crystal, space group, case, theory, remark, result
OH-terminated amorphous HfO2 (6.7 OH nm⁻²), -, "tetrakis(tert-butoxo)hafnium adsorbed on a full inhibitor layer of (dimethylamino)trimethylsilane (bound by SiMe3(NMe2) + H* → SiC3H9* + C2H7N; 2.5 per nm²), less one molecule per cell,, 1.19 nm² supercell", transition-state theory on rev-vdW-DF2//r2SCAN+rVV10, not checked against measurements; crowded by its periodic images; one patch of a glass that a learned potential made; with estimated vibrations, "E_a(molecular desorption, 250 °C) in the Arrhenius rate law 0.98 eV; log10[k_des,mol (s⁻¹)] at 150 °C 9.1; log10[k_des,mol (s⁻¹)] at 250 °C 11.4; log10[k_des,mol (s⁻¹)] at 350 °C 12.9"
OH-terminated amorphous SiO2 (4.1 OH nm⁻²), -, "trimethylindium adsorbed on a full inhibitor layer of (dimethylamino)trimethylsilane (bound by SiMe3(NMe2) + H* → SiC3H9* + C2H7N; 2.8 per nm²), less one molecule per cell,, 1.45 nm² supercell", r2SCAN+rVV10, not checked against measurements; one patch of a glass that a learned potential made; the slab has a lower form, molecular adsorption energy (negative if bound) -0.72 eV
"O-precovered Ru(0001) (0.25 ML, hcp sites, 2×2)", -, "N atom (bonded to N, and to Ru of the surface) of intact adsorbed N2O, surface concentration Γ = 0.99 nm⁻²", r2SCAN ΔSCF on r2SCAN+rVV10 geometries, "not checked against measurements; at best metastable, as a reacted form is lower", N 1s core-level shift vs. N-bonded N in gaseous N2O (adsorbate-free surface work function added to the binding energy) -2.78 eV; initial-state contribution to the N 1s core-level shift relative to N bonded to N in gas-phase N2O (work function of the adsorbate-free surface added) 1.40 eV; final-state part of ΔBE(N 1s) vs. N bonded to N in N2O(g) (work function Φ of the adsorbate-free surface added) -4.18 eV
gas-phase reaction YF3 + H2O → YF2(OH) + HF, -, -, r2SCAN-D4//PBE0-D3(BJ), not checked against measurements, ΔH_298K for the reaction 57.6 kJ/mol
the gas-phase reaction V(NHMe)4 → VH(NHMe)3 + HN=CH2, -, -, PBE0-D3(BJ), not checked against measurements, ΔH_298K for the reaction 214.3 kJ/mol; reaction entropy at 298 K and 1 bar 188 J/(mol K)
"fluorinated rutile SnO2(110), with 4.7 terminal F and 4.7 bridging F per nm², after replacing 0.8 O per nm² by 2 F each", -, 1.29 nm² cell, rev-vdW-DF2//r2SCAN+rVV10, "a rebuilt layer, which a real surface needn't reach; sensitive to the slab's thickness", "vacuum level shift relative to the unmodified surface, referenced to the electrostatic potential deep in the slab -0.28 eV"
S adatom on free-standing monolayer h-BN, -, -, r2SCAN+rVV10, such values missed their lab check, "trap level E_t − E_v (-/0) 3.06 eV; Fermi-level position of the 0/-1 charge-state transition, with the vacuum level as zero -2.98 eV"
gas-phase reaction Bi(OiPr)3 → Bi(OH)(OiPr)2 + propene, -, -, PBE0-D3(BJ), not checked against measurements, "enthalpy of activation, ΔH‡, at T = 298 K for one step 239.3 kJ/mol; entropy of activation at 298 K and 1 bar (one step) 17 J/(mol K)"
Si(111) with a full monolayer of atomic H in atop positions, -, "ordered monolayer of the alkyne C10H18 (Si-H* + R-C≡CH → Si-CH=CHR*, R = octyl), molecular coverage 5.21 nm⁻², 2 per periodic cell", r2SCAN+rVV10 on rev-vdW-DF2 geometries, this kind of calculation missed its lab check; such changes were mostly too negative, "work function shift relative to the uncoated surface, from the vacuum potential step in the absence of band bending -1.17 eV"
amorphous indium gallium zinc oxide with an atomic ratio of In:Ga:Zn = 1:1:4, -, "Ga atom (bonded to 4 O; 3.27 Å from the defect) at interstitial H (charge -1; as H on metal; nearest metals Zn at 1.7 Å, In at 2.0 Å, Zn at 2.4 Å, Zn at 3.1 Å and Ga at 3.3 Å)", r2SCAN, "not checked against measurements; a learned potential made the glass; usually not the lowest form at this charge; without the cell's charged background, about 0.2 eV higher per unit of positive charge; with the core hole its sign may differ", "initial-state gallium 1s core-electron binding energy minus its mean value in the film without defects 0.02 eV; initial-state contribution to the Ga 1s binding energy shift, referenced to the same atom with no defect present -0.11 eV"
magnesium monoxide, Fm-3m, "P on the O site (P_O), spin magnetic moments of 0 and 1 μB in charge states +5 and +4, respectively", HISS, it has rearranged away from the named sites; one charge is never the lowest (negative U); an unsure charge correction; such values missed their lab check, "reorganisation energy λ for q = +5, starting at the q = +4 equilibrium geometry 3.56 eV; reorganisation energy λ for q = +4, starting at the q = +5 equilibrium geometry 2.25 eV"
interstitial H in amorphous In-Ga oxide (In:Ga = 1:2), -, "mean over samples, Fermi level at the conduction band minimum, against ½H2", r2SCAN, a learned potential made the glass; not checked against measurements, "minimum formation energy among the sites for charge +1 -1.00 eV; E_form at the most stable site (q = -1, hydride only for q = -1) 0.76 eV"
Al-on-Ga substitutional defect near the amorphous HfO2/amorphous InGaZnO4 heterointerface, -, "in the amorphous InGaZnO4, 1.0 Å away from interface 1", HSE06, one site in one model; shallow levels aren't counted, stable charge state across the a-InGaZnO4 band gap 0.00 e
[Co(C5H7O2)(H2O)4]+ in aqueous media, -, "octahedral, quartet, ligand bound by 2 carbonyl O; ligand, in any protonation state: acetylacetonate", ωB97M-V/SMD//B3LYP-D4 with no outer waters, -, highest occupied MO energy -8.770 eV; ε_LUMO (orbital may be diffuse) 0.498 eV; continuum solvation free energy ΔG_solv -318.5 kJ/mol; magnitude of the dipole moment with the center of mass as origin 12.00 D
otherwise H-covered Si(001)-2×1, -, "reaction SiHCl3(g) → SiCl3* + H* (dissociative adsorption; SiCl3 goes to the Si atom and H to the Ge atom) at the two atoms of one dimer (bare Si and bare Ge), 2.36 nm² cell", rev-vdW-DF2//r2SCAN+rVV10, r2SCAN+rVV10 missed its lab check on barriers, "energy barrier measured from the adsorbed state 0.68 eV; apparent barrier referenced to separated reactants 0.29 eV; barrier for the reverse reaction 2.23 eV; ΔE‡_overall, largest rise from any state to a subsequent one 0.68 eV"
a-InZnO (In:Zn = 1:1), -, "Zn atom (bonded to 5 O; 3.74 Å from the defect) at an O vacancy (charge 0; the missing O was bonded to 3 In and 1 Zn; nearest metals Zn at 1.8 Å, In at 2.0 Å, In at 2.5 Å, In at 2.7 Å and Zn at 2.8 Å)", r2SCAN, such values missed their lab check; a learned potential made the glass, C_Q(⁶⁷Zn) 17.9 MHz; quadrupolar asymmetry parameter η_Q 0.14
rearranged NH2/NH-terminated amorphous Si3N4 after replacement of 1.7 NH2/nm² with Cl, -, 1.16 nm² surface cell, r2SCAN+rVV10, one patch of a glass that a learned potential made, broken backbonds per supercell 0.0
I41/amd TiO2 (anatase) as a freestanding (101) slab 4 cation layers thick, -, "2×1 lateral supercell (A = 39 Å²), top and bottom surfaces each carrying 2 HCl", PBEsol on r2SCAN+rVV10 geometries, not checked against measurements, "surface energy (mean of both faces, relative to the crystal and free HCl at 0 K) -0.27 J/m2; adsorption energy per HCl relative to the bare film (negative if favorable) -1.032 eV"
TiF4 on Si-terminated C54-TiSi2(111), -, -, RPBE//rev-vdW-DF2, the same calculation in rev-vdW-DF2 missed its lab check, "adsorption energy E_ads (negative = bound) 0.09 eV; ΔE_f (vs. Ti(s), HF(g), H2(g)) -5.59 eV"
Mo5Ge3C, P6_3/mcm, crystal structure from r2SCAN, LAK + Boltzmann transport with a constant mean free path, the same calculation in r2SCAN missed its lab check; so anisotropic that a polycrystal's value can lie far from the mean, "low-field Hall coefficient R_0 for H ∥ a at T = 295 K 1.03 ×10⁻¹⁰ m³/C; ordinary Hall resistivity per unit field ρ_H/B at 295 K for weak B along c (negative for electron-like conduction) -7.49 ×10⁻¹⁰ m³/C; ordinary ⟨R_H⟩ (295 K, B → 0, orientation average) -1.81 ×10⁻¹⁰ m³/C"
Co(CH3C(O)CHC(CH2)O) adsorbate on the Co(0001) slab, -, -, optB88-vdW//rev-vdW-DF2, the same calculation in rev-vdW-DF2 missed its lab check, "energy of formation from Co(s), CH4(g), H2O(g) and H2(g) 5.05 eV"
aluminium, Fm-3m, S replacing Al at the peak of the γ-surface path for a 1/6[11-2] displacement on (111), PBEsol on r2SCAN geometries, not checked against measurements; a lower structure may be missing, segregation energy at the site closest to the fault plane (negative = bound) -0.238 eV
W/a-HfO2/W junction with (110)-oriented electrodes, -, Hf atom (bonded to 4 O at 1.99 to 2.44 Å and 3 W at 2.92 to 3.69 Å; 2.7 Å into the amorphous HfO2 from the electrode's outer plane) in a stack, r2SCAN ΔSCF, "atoms' shifts narrowly missed their lab check; one small model of the interface; the stack has a lower, rebuilt form; a final state screened by an electron from the metal, up to 1 eV under the poorly screened one; the shift's zero is unsure by a few tenths of an eV; the frozen core made Hf's shifts 21% too large in test molecules", ΔBE(Hf 4f) vs. the mean in amorphous HfO2 at 3–5.5 Å from the metal -0.77 eV
4H-carborundum, -, "F–vacancy defect pair (F_C–Va_Si), on the hexagonal site of Si and the quasi-cubic site of C, magnetic moment 1 μB at charge -2 and 0 μB at charge -3, metastable configuration at charge -3", r2SCAN + one-dimensional multiphonon theory with HSE06 coupling, "such values missed their lab check badly, and real capture can be far faster", "electron capture cross-section σ_n at room temperature via direct multiphonon emission, defect charge q = -2 before capture 2.3e-21 cm²"